compound  symmetry  system  theory  remark  result
monoclinic zirconium dioxide  P21/c, #14  point defect W(Zr), charge -1, spin 3/2, about C1 symmetry, nucleus: O with 2 Zr at 2.03 to 2.08 Å and 1 W at 2.06 Å, 2.06 Å from the atom with the most spin  PBEsol on HSE06 geometries  -  isotropic ¹⁷O hyperfine coupling a -0.18 MHz; axial ¹⁷O hyperfine coupling b (A∥ = a + 2b) 1.71 MHz; quadrupole coupling eQVzz/h of ¹⁷O -1.55 MHz; net spin on the atom (in its Voronoi cell) 0.093 electrons
ordered Hf0.5Zr0.5O2  Pc, #7  Si(Hf)–O(i), polar orthorhombic phase, Hf and Zr in alternate (001) planes, charge -1, spin 1/2, about C1 symmetry, nucleus: O with 2 Zr at 2.03 to 2.18 Å and 1 Hf at 2.12 Å, 4.57 Å from the atom with the most spin  r2SCAN on HSE06 geometries  this charge is never the stable one; in a test radical the isotropic part was over 25% off the all-electron value  isotropic ¹⁷O hyperfine coupling a -5.86 MHz; axial ¹⁷O hyperfine coupling b (A∥ = a + 2b) -3.83 MHz
monoclinic IGZO  P2/m, #10  point defect Rh(Ga), Ga and Zn ordered in rows, charge -1, spin 1/2, about Cs symmetry, nucleus: O with 1 Ga at 1.81 Å, 2 Zn at 1.95 to 2.19 Å and 1 Rh at 2.09 Å, 2.09 Å from the atom with the most spin, mean of 2 alike  HSE06  -  isotropic ¹⁷O hyperfine coupling a -1.44 MHz; axial ¹⁷O hyperfine coupling b (A∥ = a + 2b) -5.16 MHz; quadrupole coupling eQVzz/h of ¹⁷O 4.11 MHz; field-gradient asymmetry η 0.33; net spin on the atom (in its Voronoi cell) 0.028 electrons; net p spin on the atom (in its PAW sphere) 0.015 electrons
rutile titania  P42/mnm, #136  point defect Mn(Ti), charge +1, spin 2, about C1 symmetry, nucleus: O with 1 Mn at 1.89 Å and 2 Ti at 1.92 to 2.05 Å, 1.89 Å from the atom with the most spin, mean of 4 alike  r2SCAN on HSE06 geometries  a lower, rearranged state exists; in a test radical the isotropic part was over 25% off the all-electron value  isotropic ¹⁷O hyperfine coupling a -2.77 MHz; axial ¹⁷O hyperfine coupling b (A∥ = a + 2b) 2.89 MHz
corundum (aluminum oxide)  -  Zn(Al)–Zn(Al), charge +1, spin 3/2, about C1 symmetry, nucleus: O with 3 Al at 1.89 to 1.98 Å and 1 Zn at 2.09 Å, 2.57 Å from the atom with the most spin  DD-PBE0 on HSE06 geometries  the ground state is unsure  isotropic ¹⁷O hyperfine coupling a -12.2 MHz; axial ¹⁷O hyperfine coupling b (A∥ = a + 2b) -17.8 MHz; quadrupole coupling eQVzz/h of ¹⁷O -5.79 MHz; net spin on the atom (in its Voronoi cell) 0.322 electrons
rutile stannic oxide  -  N(O)–N(O), charge +2, spin 1, about C1 symmetry, nucleus: O with 3 Sn at 2.06 Å, 3.61 Å from the atom with the most spin  r2SCAN on HSE06 geometries  in a test radical the isotropic part was over 25% off the all-electron value  isotropic ¹⁷O hyperfine coupling a -7.61 MHz; axial ¹⁷O hyperfine coupling b (A∥ = a + 2b) -2.79 MHz
monoclinic hafnia  -  N(O)–Sr(Hf), charge +2, spin 1/2, on the O site with 3 Hf at a mean 2.08 Å, about C1 symmetry, nucleus: O with 4 Hf at 2.09 to 2.28 Å, 2.43 Å from the atom with the most spin  HSE06  -  isotropic ¹⁷O hyperfine coupling a -11.6 MHz; axial ¹⁷O hyperfine coupling b (A∥ = a + 2b) -3.34 MHz; quadrupole coupling eQVzz/h of ¹⁷O -1.01 MHz; field-gradient asymmetry η 0.29; net spin on the atom (in its Voronoi cell) 0.018 electrons; net s spin on the atom (in its PAW sphere) 0.001 electrons
quartz-type germania  -  F(O)–Y(Ge), charge +1, spin 1/2, about C1 symmetry, nucleus: O with 1 Ge at 1.71 Å and 1 Y at 2.05 Å, 2.85 Å from the atom with the most spin  PBEsol on HSE06 geometries  -  isotropic ¹⁷O hyperfine coupling a -9.96 MHz; axial ¹⁷O hyperfine coupling b (A∥ = a + 2b) -18.3 MHz; quadrupole coupling eQVzz/h of ¹⁷O -4.87 MHz; net spin on the atom (in its Voronoi cell) 0.120 electrons